First-principles data

RuW8 (I4/mmm) by HSE06 (remark: doubtful: it includes the strain energy of another functional's geometry) → E_form 0.10 eV/atom
AlNTi2 (P6_3/mmc), point defect As_Al, 1 of 8 replaced by mBEEF (remark: doubtful: it includes the strain energy of another functional's geometry) → energy of substitution -0.10 eV
HfSnTe4 (Cmc21), Sb substituting for Te (site 4 of 4), 1 in 24 by PET-OMAD-S (machine-learned potential) (remark: doubtful: it includes the strain energy of another functional's geometry) → energy of substitution 0.68 eV
Pt4Pd3 (Immm), (100) surface, 4.1 Å film by PBEsol → work function Φ 5.17 eV
LaO6OsRa2 (Fm-3m), (110) facet, 12.2 Å thin film by HSEsol (remark: not the ground state; doubtful: this k-mesh is coarse for a metal) → valence band maximum below the vacuum level 3.81 eV
CaTiP2O8 (C2/m), neutral P interstitial, 36-atom cell by HSE06 → calculated maximum gap around the Fermi energy 2.593 eV, calculated energy separation between the highest filled and lowest empty states 1.654 eV, total magnetic moment per cell 1 μB, max. atomic spin moment m_s 0.751 μB
Hf3S7TeZr (Pm), neutral point defect H_i, supercell of 24 atoms by HSEsol → density of states within about 0.4 eV of the Fermi energy 0.191 states/eV per atom
Ge5S2Se2Te (Cm), (010) surface, 5.9 Å film by HSE06 → electron affinity 4.01 eV